Calculations on a surface Ir atom (bonded to O and 9 Ir, and to O of the adsorbate; 1.2 Å below the adsorbate-free surface's top heavy atom; one of 4 alike) beside reacted O3 (split into O2 (on Ir) and O (on Ir)) on Ir(111) with a quarter monolayer of O adsorbed at fcc hollows in a (2×2) pattern (at a coverage of 0.98/nm²) with r2SCAN+rVV10 (remark: other products may be lower) yield a bond length Ir-O of 2.05 Å, a shortest bond length Ir-Ir of 2.64 Å, a longest bond length Ir-Ir of 2.87 Å and a bond length Ir-O (to the adsorbate) of 2.04 Å.